Calculated properties

PBEsol on r2SCAN+rVV10 geometries predicts that an unsupported 6-cation-layer (010) slab cleaved from ferroelectric o-Hf0.5Zr0.5O2 (Pca21) (polar axis [001], Hf planes alternating with Zr planes, NH-for-O substitution at a coverage of 2 per 27 Å² on each surface) (remark: not checked against measurements; sensitive to the arrangement of H) has an absolute value of the vacuum-level discontinuity across the film of 0.02 eV.
r2SCAN-D4//ωB97X-D3(BJ) gives the gas-phase OA reaction Ir(C2H4)(acac) + SiH2Cl2 ⟶ IrH(SiHCl2)(C2H4)(acac) (acac: acetylacetonate) (remark: the same calculation in ωB97M-V missed its lab check on transition metals' reaction enthalpies) a 298 K reaction enthalpy of -277.5 kJ/mol.
r²SCAN predicts that a Be atom occupying a Zr lattice site (BeZr) in monoclinic zirconium(IV) oxide (μ_tot(q = -1) = 1 μB, μ_tot(q = -2) = 0 μB) (remark: it has rearranged away from the named sites; one charge is never the lowest (negative U); the host also self-traps holes; such energies were too low in their lab check) has a vertical optical transition energy for hole ionization at q = -1 of 1.53 eV.
HSE06 on r2SCAN geometries gives an H atom (neighbours Zn at 1.68 Å (which has 3 O), In at 2.04 Å (5 O); nearest O at 2.72 and 2.87 Å) at an O vacancy holding one H (charge 0; as H on metal; the missing O was bonded to 2 In and 1 Zn; nearest metals Zn at 1.9 Å, In at 2.1 Å, In at 2.9 Å, In at 3.2 Å and In at 3.4 Å) in amorphous In-Zn-O with In:Zn = 1:1 (remark: a learned potential made the glass; it may ionize in a larger cell; this form is never the stable one in HSE06) a site-projected s spin magnetisation (PAW sphere) of 0.012 electrons.
RPBE//r2SCAN+rVV10 predicts that the reaction O-H* + Fe(iPr-amd)2 → O-Fe(iPr-amd)* + HiPr-amd (first ligand exchange; iPr-amd = N,N'-diisopropylacetamidinato) on hydroxylated HfO2 (monoclinic) (-111), 2.3 terminal + 2.3 bridging OH/nm^2 (A = 1.31 nm² per surface cell) (remark: r2SCAN+rVV10 missed its lab check on barriers; crowded by its periodic images) has an activation energy from the adsorbed state of 0.49 eV, a TS energy vs. separated reactants of 2.36 eV and a reverse barrier from the adsorbed products of 0.92 eV.
HSE06 gives the Hf-N pair (HfGa–NO) in monoclinic gallium sesquioxide (lowest-energy structure taken separately for each charge) (remark: the pair may not be bound; not checked against measurements) a minimum principal component of the elastic dipole tensor, charge state +2, Fermi level at the valence band maximum (positive for expansion) of -0.2 eV, a middle eigenvalue of the elastic dipole tensor, charge state +2, EF at the valence band maximum (positive for lattice expansion) of 15.9 eV and a largest eigenvalue of the defect force-dipole tensor at charge +2, with the Fermi level at the valence band edge (positive when the defect expands the lattice) of 17.8 eV.
r2SCAN+rVV10 predicts that a Wulff-shaped particle of zinc blende (F-43m) GaN (Δμ_H2O = -1.0 eV relative to a free H2O molecule at 0 K, bulk and surface energies only) (remark: this method missed its lab check) has an equivalent sphere diameter below which it is more stable than the wurtzite (P63mc) phase (at that phase's density) of 4.6 nm.
optB88-vdW//rev-vdW-DF2 gives the reaction SiH3CH3* → CH3* + SiH3* on Ni-terminated δ-Ni2Si(100) (axes b < a < c) precovered with 13.4 Si per nm² (in-plane cell area 1.05 nm²) (remark: not checked against measurements; the surface itself rearranges) an energy change of the surface reaction, each species adsorbed on its own of -1.17 eV.
PBEsol ΔSCF on HSE06 geometries predicts that an O atom (bonded to 2 Al at 1.85 to 1.98 Å and 2 Zn at 2.03 to 2.05 Å; 2.2 Å from the defect's centre; 0.3 Å into the amorphous Al2O3 from the interface) at an O vacancy (charge +2; 0.1 Å into the amorphous Al2O3 from the interface) in a stack of amorphous Al2O3/amorphous InGaZn4O7 heterostructure (remark: atoms' shifts narrowly missed their lab check; one small model of the interface; includes a wider rearrangement of the stack) has an O 1s chemical shift from the average binding energy in the bulk-like region of the amorphous Al2O3 in the absence of the defect of 0.31 eV, an initial-state contribution to the O 1s core-level shift relative to the mean line position inside defect-free amorphous Al2O3 of 1.06 eV and an O 1s final-state shift, referenced to the mean peak position in the interior of the pristine amorphous Al2O3 of -0.75 eV.
LC-ωPBE-D3(BJ)/SMD//B3LYP-D4 gives the reaction of water with SiF3–CH2Si(OH)3 (model compound for SiC or SiCO) that cleaves the Si–C linkage in aqueous solution (associative pathway in pure water, 3 extra explicit H2O) (remark: this method missed its lab check) a Gibbs free energy of association of the separated reactants into the reactant complex at 25 °C of 8.8 kJ/mol, a ΔGIM relative to the sum of the isolated reactants (adduct intermediate, T = 25 °C) of 19.6 kJ/mol, a relative Gibbs energy of TS2 at 25 °C (Si-C cleavage and 2 H transfers, separated reactants = 0) of 154.4 kJ/mol and a G(product complex) − G(separated reactants) at 25 °C of -66.8 kJ/mol.
DD-PBE0 on HSE06 geometries gives a Tc atom occupying a Si lattice site (TcSi) in α-quartz silicon(IV) oxide (charge 0, spin 1/2, about C2 symmetry, nucleus: O with 2 Si at 1.61 Å, 3.95 Å from the atom with the most spin, mean of 2 alike) (remark: the ground state is unsure) a ¹⁷O A_iso of -0.38 MHz, a ¹⁷O dipolar hyperfine coupling T (A∥ = a_iso + 2T) of -0.32 MHz, a ¹⁷O nuclear quadrupole coupling e²Qq/h of -5.47 MHz and a spin density integrated over the atom's Voronoi cell of 0.001 electrons.
r2SCAN on r2SCAN+rVV10 geometries gives a Cl atom (bonded to W) of intact adsorbed WCl5 on structurally distorted (100)-oriented cubic TaN with a bare surface (areal coverage of 0.65 per square nanometer) (remark: the thin slab distorts; the surface is metastable, as it has a lower form) a ground-state q_Bader(Cl) of -0.61 e, a Q_Bader of Cl (final state, incl. core-hole charge) of 0.02 e and a ΔN_Bader of the adsorbate (core-hole state minus ground state, overestimates charge transfer) of 0.76.
TASK predicts that an O vacancy whose neighbors include 2 N in place of 2 O, near the interface of a-HfO2 on a-InGa3Zn2O8 (0.2 Å deep in a-HfO2, measured from interface 1) (remark: one site in one model; one charge is only metastable; the glass itself may hold the carrier; a nearby site is lower; a lower state of another sort isn't counted; includes a wider rearrangement of the stack; the same calculation in HSE06 missed its lab check) has a defect level (+6/+5) above EV of a-InGa3Zn2O8 of -0.10 eV.
HSE06 predicts that the C-vacancy pair (CAs–VAs) in zinc blende gallium monoarsenide (charge +1, spin 1/2, about Cs symmetry, nucleus: As with 4 Ga at 2.44 to 2.47 Å, 2.44 Å from the atom with the most spin) (remark: this charge is never the stable one; the isotropic part lacks core polarization; in a test radical the isotropic part was over 25% off the all-electron value) has a ⁷⁵As A-tensor principal value closest to zero of 9.86 MHz, an intermediate-magnitude principal value of the ⁷⁵As hyperfine tensor of 13.2 MHz and a principal HFCC A(⁷⁵As), greatest in magnitude of 54.1 MHz.
HSE06 on r2SCAN geometries gives disilicon dinitride oxide [#36] (sinoite structure, axes c < b < a, uniaxial tension along [010], other stresses relaxed) (remark: on a coarse k-mesh that may miss the band edges) an energy gap Eg at the strain of maximum r2SCAN stress of 2.45 eV.
PBEsol ΔSCF on r2SCAN+rVV10 geometries gives a surface O atom (bonded to H and 2 La, and to Al of the adsorbate; 0.2 Å above the adsorbate-free surface's top heavy atom) beside the adsorbed product of the step O-AlCl2* + H2O → O-AlCl(OH)* + HCl (earlier: AlCl3 monomer binds at O-H and loses Cl as HCl) on hydroxylated (0001) slab of hexagonal La2O3 (OH coverage: 10.0 nm⁻²) (areal coverage of 0.83 per square nanometer) (remark: its lab check passed, but had no case like this; one of several forms of this termination; the surface is metastable, as it has a lower form; the product may have lower forms; a little less sure, as it converged slowly) an O 1s binding energy (referenced to the vacuum level of the adsorbate-free surface, calibrated to one measured line) of 535.71 eV.